Simulation summary

yttrium lutetium aluminum oxide (Y2LuAlO) (#123), under an applied pressure of 5 GPa | DFT-HSE06 | V/N: 20 Å^3/atom
Ca3S2Te (#164), under biaxial strain of -1.5% in the (0001) plane | DFT-PBEsol | V/N: 25 Å^3/atom